Simulation summary

Crystal & Symmetry & Case & Method & Remark & Result \\
\hline
baddeleyite-type hafnia & - & zirconium-for-hafnium substitution complexed with an oxygen-site vacancy, on the O site with 4 Hf neighbours at a mean 2.20 Å, net spin 1 μB at charge +1 and 0 μB at charge 0, in a metastable form at charge +1 & r2SCAN & - & mass-weighted atomic displacement between the relaxed +1 and 0 charge states 2.71 amu^½ Å; largest single-atom relaxation between charge states +1 and 0 0.10 Å \\
4H-silicon carbide & P63mc, #186 & chlorine-for-carbon substitution, on the hexagonal site of C, net spin 0 μB at charge +1 and 1 μB at charge 0 & HISS & the spin is unsure & mass-weighted atomic displacement between the relaxed +1 and 0 charge states 1.54 amu^½ Å; largest single-atom relaxation between charge states +1 and 0 0.27 Å \\
β-Si3N4 & P63/m & Pb on Si's site, net spin 1 μB at charge -1 and 0 μB at charge -2 & HSE06 & one charge is never the lowest (negative U); it has rearranged away from the named sites & mass-weighted atomic displacement between the relaxed -1 and -2 charge states 26.56 amu^½ Å; largest single-atom relaxation between charge states -1 and -2 1.78 Å \\
IGZO & P2/m, #10 & rhodium-for-gallium substitution, with its cations ordered, net spin 2 μB at charge 0 and 1 μB at charge -1 & HISS & - & mass-weighted atomic displacement between the relaxed 0 and -1 charge states 3.33 amu^½ Å; largest single-atom relaxation between charge states 0 and -1 0.19 Å \\
diamond cubic silicon & - & titanium interstitial defect, net spin 3 μB at charge +1 and 2 μB at charge 0 & HSE06 & this level is far from its measurements & mass-weighted atomic displacement between the relaxed +1 and 0 charge states 0.68 amu^½ Å; largest single-atom relaxation between charge states +1 and 0 0.04 Å \\
alpha-quartz SiO2 & P3221 & Re on Si's site, net spin 1 μB at charge 0 and 2 μB at charge -1, in a metastable form at charge -1 & HSE06 & - & mass-weighted atomic displacement between the relaxed 0 and -1 charge states 3.06 amu^½ Å; largest single-atom relaxation between charge states 0 and -1 0.33 Å \\
monoclinic zirconium dioxide & P21/c, #14 & mercury-for-zirconium substitution, net spin 1 μB at charge -1 and 0 μB at charge -2 & HISS & one charge is never the lowest (negative U) & mass-weighted atomic displacement between the relaxed -1 and -2 charge states 2.60 amu^½ Å; largest single-atom relaxation between charge states -1 and -2 0.16 Å \\
zinc-blende Si0.5Ge0.5 & - & germanium-site vacancy, an ordered alloy, net spin 0 μB at charge 0 and 1 μB at charge -1 & HSE06 & the same atoms are lower as another defect; the spin is unsure & mass-weighted atomic displacement between the relaxed 0 and -1 charge states 3.60 amu^½ Å; largest single-atom relaxation between charge states 0 and -1 0.23 Å \\